Calculated properties

Ta6FeAl (Pm-3); r²SCAN; sizes of spin moments (with spin-orbit coupling, Fe) 2.24 μB
Ag2Sc2PuS6 (C2/m); r²SCAN; sizes of spin moments (with spin-orbit coupling, Pu) 3.80 μB
LiPaI4 (C2/m); r²SCAN+rVV10; sizes of spin moments (with spin-orbit coupling, Pa) 1.49 μB; net spin moment (with spin-orbit coupling) 1.94 μB per formula unit
NiSbO2 (C2221); r²SCAN+U; sizes of spin moments (with spin-orbit coupling, Ni) 1.04 μB